First-principles data

| formula | symmetry | theory | absolute difference between majority- and minority-spin VBM energies [eV] | E_CBM(opposite spin) − E_CBM [eV] |
|---|---|---|---|---|
| Yb₃ScO₆ | #148 | r2SCAN | 0.54 | 3.54 |
| Cs₃La₂NpTe₆ | #12 | r²SCAN+rVV10 | 0.68 | 0.11 |
| TlEu(CO₃)₂ | #15 | r2SCAN | 0.20 | 4.06 |
| Cs₂Pu₃O₆ | #12 | r²SCAN+U | 2.84 | 1.17 |
| In₂UBr₄Cl₂ | #12 | r²SCAN+U | 0.33 | 0.93 |
| NaV₅S₈ | #8 | r2SCAN | 0.03 | 0.26 |
| NaCr₃V₂Se₈ | #12 | r2SCAN | 0.28 | 0.62 |
| Rb₂LiCmCl₆ | #225 | r²SCAN+rVV10 | 0.47 | 1.05 |
| CsInUBr₆ | #163 | r²SCAN+U | 0.20 | 0.99 |
| NiF₃ | #5 | r²SCAN+U | 0.57 | 2.08 |
| K₂Cu₃FeF₁₂ | #1 | r²SCAN+U | 0.18 | 1.91 |
| CsK₂VF₆ | #14 | r²SCAN+U | 3.46 | 1.24 |
| Cs₃TiF₈ | #63 | r2SCAN | 0.27 | 2.55 |
| CsPu(AsO4)2 | P-3 | r²SCAN+U | 0.16 | 0.49 |
| Li₂CeAcSe₄ | #10 | r²SCAN+rVV10 | 1.25 | 0.11 |
| Rb2LiMnH6 | P-3m1 | r2SCAN | 1.35 | 0.52 |
| Li₃CeY₂Se₆ | #12 | r2SCAN | 1.28 | 0.07 |
| Na₂Ce(CO₃)(PO₄) | #11 | r²SCAN+U | 1.91 | 0.72 |
| Gd₇Ti₈O₂₆ | #1 | r²SCAN+U | 2.19 | 0.03 |
| Cs₃EuF₆ | #166 | r2SCAN | 1.84 | 3.67 |
| Mg2Mn3O8 | R3m | r²SCAN+U | 0.32 | 0.60 |
| Ca3ThPu2N6 | C2/m | r2SCAN | 1.00 | 0.44 |
| C12H16I3KMnO15 | P1 | r²SCAN+U+rVV10 | 0.00 | 0.00 |
| K2Cr2UTe6 | C2/m | r²SCAN+rVV10 | 0.09 | 1.19 |
| Na₂NiMnO₄ | #10 | r²SCAN+U | 0.92 | 0.91 |
| NiTa₂O₆ | #150 | r²SCAN+U | 0.22 | 0.01 |
| K₃MnO₄ | #198 | r²SCAN+U | 1.24 | 0.70 |
| Tl₂VF₆ | #12 | r²SCAN+U | 1.41 | 0.78 |
| K4Ce3AcSe8 | R-3m | r²SCAN+rVV10 | 0.02 | 0.05 |
| UVSe₃ | #62 | r2SCAN | 0.53 | 0.86 |
| CmHP4O12 | P-1 | r2SCAN | 1.07 | 0.77 |
| VCl₃·6H₂O | #14 | r²SCAN+U+rVV10 | 1.22 | 1.26 |